DFT results

An O atom (bonded to 3 In and 1 Zn at 2.08 to 2.33 Å) in amorphous InGaZnO4 (defect-free, quenched sample 3) was studied in HSE06 on r2SCAN geometries (remark: such values missed their lab check; a learned potential made the glass), where its oxygen-17 quadrupolar coupling C_Q equals 3.64 MHz.